Calculated properties

[ensemble Monte Carlo (on r2SCAN's valleys corrected by HSE06)] chalcopyrite copper thiogallate: drop in electron drift velocity from its peak to its value at twice the peak field at 600 K = 31 %, peak electron drift velocity at 600 K = 1.133 10⁷ cm/s, field strength at which the electron drift velocity rises to 90% of its maximum (T = 600 K) = 35 kV/cm, longitudinal electron mobility (∥ E, Monte Carlo, 600 K) = 370 cm²/(V s), electric field at peak electron drift velocity at 600 K = 50 kV/cm, ensemble-averaged electron energy at a field of 100 kV/cm and a lattice temperature of 600 K = 0.588 eV
[ensemble Monte Carlo (on r2SCAN's valleys corrected by HSE06)] Ge1 Li2 O4 Rb2 (P-1): drop in electron drift velocity from its peak to its value at twice the peak field at 600 K = 25 %, peak electron drift velocity at 600 K = 1.285 10⁷ cm/s, field strength at which the electron drift velocity rises to 90% of its maximum (T = 600 K) = 710 kV/cm, longitudinal electron mobility (∥ E, Monte Carlo, 600 K) = 18 cm²/(V s), electric field at peak electron drift velocity at 600 K = 960 kV/cm, ensemble-averaged electron energy at a field of 100 kV/cm and a lattice temperature of 600 K = 0.083 eV
[ensemble Monte Carlo (on r2SCAN's valleys corrected by HSE06)] gallium monoarsenide: drop in electron drift velocity from its peak to its value at twice the peak field at 600 K = 24 %, peak electron drift velocity at 600 K = 1.096 10⁷ cm/s, field strength at which the electron drift velocity rises to 90% of its maximum (T = 600 K) = 3.0 kV/cm, longitudinal electron mobility (∥ E, Monte Carlo, 600 K) = 4000 cm²/(V s), electric field at peak electron drift velocity at 600 K = 4.5 kV/cm, ensemble-averaged electron energy at a field of 100 kV/cm and a lattice temperature of 600 K = 0.757 eV